trigonal Ta₃W₃C₂N₄ (P3m1), Cl at the N position (Cl(N)) (site 3 of 4), 1 in every 16 substituted by PBEsol -> ΔE_sub 5.9 eV
La3CuSiS7 (P63), Bi substituting for S (site 2 of 3), 1 in 14 by r2SCAN -> lattice parameter a 10.43 Å, unit-cell edge length c 5.957 Å, avg. dopant–NN distance 2.582 Å, volumetric strain based on volume per atom 3.788 %
Fr2Na3Br5 (C2/m), (100) surface, 13.2 Å film by r2SCAN+rVV10 -> conduction band minimum below the vacuum level 1.5 eV
triclinic PdNF (P1̄), neutral Pd vacancy (V(Pd)), calculated in a cell of 36 atoms by r2SCAN (remark: doubtful: it relaxed to a cell whose proportions differ from the given one's by over 8%) -> DOS within ~0.4 eV of E_F 0.202 states/eV per atom
VWSn (I4/mmm), (101) surface, 12.5 Å film by HSE06 -> E_vac − E_F 3.8 eV
chalcopyrite copper aluminum selenide (I4̄2d) by PET-OMAD-S (machine-learned potential) -> elastic stiffness c44 37.91 GPa, ν (Hill average) 0.332, aggregate compressional wave velocity V_P 4.671 km/s, aggregate shear-wave velocity V_S 2.344 km/s, Debye temperature Θ_D from the average sound velocity 282.3 K
monoclinic PtBr₂I₂ (C2/m), Se at the Br position (Se(Br)), 1 in every 10 substituted by LDA (remark: doubtful: it includes the strain energy of another functional's geometry) -> ΔE_sub 1.8 eV
trigonal Ti₂TaW₂N₅ (P3m1), S at the N position (S(N)) (next to 3 Ta and 3 Ti), 1 in every 20 substituted by PBEsol -> DOS within ~0.4 eV of E_F 0.414 states/eV per atom